Simulation summary

According to DFT-HSE06, interstitial H in platinum pernitride (PtN2) (space group Pa-3, no. 205) has a (+/0) level relative to the valence band maximum of 1.18 eV, a (+/0) level's depth below the conduction band minimum of 1.27 eV, a (0/-) level relative to the valence band maximum of 1.98 eV and a (0/-) level's depth below the conduction band minimum of 0.47 eV.

According to r²SCAN+rVV10 with HSE06 band edges, substitutional Mn on the Bi site in AcBi3S6 (actinium bismuth sulfide) (space group P2_1/m, no. 11) (atomic position 2e: 0.34, 0.25, 0.9) (remark: further charges may be stable) has a (4+/3+) level relative to the valence band maximum of 0.15 eV and a (4+/3+) level's depth below the conduction band minimum of 1.89 eV.

According to DFT-HSE06, substitutional B on the Si site in potassium disilicate (K2Si2O5) (space group Cc, no. 9) (crystallographic site 4a located at 0.34, 0.48, 0.64) (remark: further charges may be stable) has a (+/0) level relative to the valence band maximum of 0.53 eV and a (+/0) level's depth below the conduction band minimum of 5.63 eV.

According to r²SCAN with HSE06 band edges, the Ti self-interstitial in Mg4TiN4 (magnesium titanium nitride) (space group P-1, no. 2) (remark: further charges may be stable) has a (4+/3+) level relative to the valence band maximum of 1.19 eV, a (4+/3+) level's depth below the conduction band minimum of 1.59 eV, a (3+/2+) level relative to the valence band maximum of 1.88 eV and a (3+/2+) level's depth below the conduction band minimum of 0.91 eV.

According to r²SCAN+rVV10 with HSE06 band edges, the Cd self-interstitial in Mg2Cd3Se5 (magnesium cadmium selenide) (space group I-4m2, no. 119) (remark: further charges may be stable) has a (2+/+) level relative to the valence band maximum of 2.12 eV and a (2+/+) level's depth below the conduction band minimum of 0.13 eV.

According to r²SCAN with HSE06 band edges, substitutional In on the Zn site in zinc oxide (ZnO) (remark: further charges may be stable) has a (+/0) level relative to the valence band maximum of 2.49 eV. As measured, ZnO (P63mc) has a defect level below the conduction band of 63 meV (for In, donor, Zn site).

According to DFT-HSE06, a missing Cd atom in CdGa4As4Se (space group R3m, no. 160) (remark: further charges may be stable) has a (-/2-) level relative to the valence band maximum of 0.48 eV and a (-/2-) level's depth below the conduction band minimum of 0.63 eV.

According to r²SCAN with HSE06 band edges, substitutional Nb on the Hf site in Hf2ON2 (space group I4/mmm, no. 139) (remark: further charges may be stable) has a (+/0) level relative to the valence band maximum of 2.43 eV and a (+/0) level's depth below the conduction band minimum of 0.60 eV.

According to DFT-HSE06, substitutional Co on the Ti site in amorphous titanium-oxygen (33.3 at.% Ti and 66.7 at.% O) (site-averaged) (remark: this method failed its lab check; a learned potential made the glass) has a (-/2-) level relative to the valence band maximum of 2.22 eV and a (-/2-) level's depth below the conduction band minimum of 2.02 eV.

At the DFT-HSE06 level, substitutional Se on the Sb site in IrSb2 (iridium antimonide) (space group P2_1/c, no. 14) (atomic position 4e: 0.16, 0.64, 0.32) shows a (+/-) level relative to the valence band maximum of 0.51 eV and a (+/-) level's depth below the conduction band minimum of 0.25 eV.

At the DD-RSH-CAM level, a missing O atom in monoclinic Ba2BiSbO6 (atomic position 4i: 0.27, 0, 0.21) (remark: further charges may be stable) shows a (0/2-) level relative to the valence band maximum of 2.90 eV and a (0/2-) level's depth below the conduction band minimum of 0.58 eV.

At the DFT-HSE06 level, a missing Y atom in double perovskite strontium yttrium tantalate shows a (3+/2+) level relative to the valence band maximum of 0.97 eV, a (2+/+) level relative to the valence band maximum of 1.19 eV, a (+/0) level relative to the valence band maximum of 1.43 eV and a (+/0) level's depth below the conduction band minimum of 4.04 eV.

According to DD-RSH-CAM, P on C's site in 3C-SiC (space group F-43m) (remark: further charges may be stable) has a (+/0) level relative to the valence band maximum of 2.41 eV. Experiment gives SiC (phase not stated) a defect level below the conduction band of 120 meV (for P, donor, cubic site).

At the DD-RSH-CAM level, O on Sb's site in wurtzite GaSb (space group P63mc) shows a (+/-) level relative to the valence band maximum of 0.23 eV and a (+/-) level's depth below the conduction band minimum of 0.53 eV.

According to DFT-HSE06, a Zr antisite on the Sc site in Sc3In3ZrSe8 (scandium indium zirconium selenide) (space group R-3m, no. 166) (remark: further charges may be stable) has a (+/0) level relative to the valence band maximum of 0.06 eV and a (+/0) level's depth below the conduction band minimum of 0.24 eV.

According to r²SCAN with HSE06 band edges, substitutional Gd on the Zn site in ZnSnAsP (space group I2_12_12_1, no. 24) (remark: 4f levels left out) has a (+/0) level relative to the valence band maximum of 1.13 eV and a (+/0) level's depth below the conduction band minimum of 0.01 eV.

According to DFT-HSE06, substitutional O on the P site in monoclinic germanium phosphide (space group C2/m, no. 12) (atomic position 4i: 0.34, 0, 0.32) (remark: further charges may be stable) has a (+/-) level relative to the valence band maximum of 0.36 eV and a (+/-) level's depth below the conduction band minimum of 0.75 eV.

At the r²SCAN with HSE06 band edges level, Ni on Si's site in orthorhombic Ba2SiO4 (space group Pnma) shows a (2+/+) level relative to the valence band maximum of 0.36 eV.

According to r²SCAN with HSE06 band edges, substitutional Ir on the La site in hexagonal lanthana (space group P-3m1, no. 164) has a (-/2-) level relative to the valence band maximum of 3.14 eV and a (-/2-) level's depth below the conduction band minimum of 2.15 eV.

At the DFT-HSE06 level, the complex formed by interstitial H and the O self-interstitial in monoclinic hafnia shows a (3+/+) level relative to the valence band maximum of 0.67 eV and a (3+/+) level's depth below the conduction band minimum of 5.05 eV.

At the DD-RSH-CAM level, a missing As atom in CuGa3As2Se2 (space group P-4m2, no. 115) (remark: further charges may be stable) shows a (+/-) level relative to the valence band maximum of 0.66 eV and a (+/-) level's depth below the conduction band minimum of 0.62 eV.

At the DFT-HSE06 level, a missing Si atom in PtSiSb (space group Pbca, no. 61) (remark: further charges may be stable) shows a (0/-) level relative to the valence band maximum of 0.22 eV and a (0/-) level's depth below the conduction band minimum of 0.16 eV.

At the r²SCAN+rVV10 with HSE06 band edges level, W on As's site in CuAsO4 (space group C2/m) shows a (+/0) level relative to the valence band maximum of 1.37 eV and a (+/0) level's depth below the conduction band minimum of 0.77 eV.

At the r²SCAN with HSE06 band edges level, substitutional Mn on the Zr site in zirconium dioxide (ZrO2) (space group P4_2/nmc, no. 137) shows a (+/0) level relative to the valence band maximum of 1.38 eV, a (+/0) level's depth below the conduction band minimum of 4.33 eV, a (0/-) level relative to the valence band maximum of 2.62 eV, a (0/-) level's depth below the conduction band minimum of 3.08 eV, a (-/2-) level relative to the valence band maximum of 3.01 eV and a (-/2-) level's depth below the conduction band minimum of 2.69 eV.